* AlV4S8 in F-43m, on the r2SCAN structure: HSE06 hybrid DFT calculated band-gap energy 0.24 eV
* dicalcium cuprate in Immm: r2SCAN+rVV10 isotropic modulus of rigidity 73.7 GPa, isotropic modulus of elasticity E 186 GPa, orientation-averaged Poisson's ratio 0.260, elastic constant C$_{11}$ 196 GPa, elastic constant C$_{12}$ 41.7 GPa, elastic constant C$_{13}$ 50.7 GPa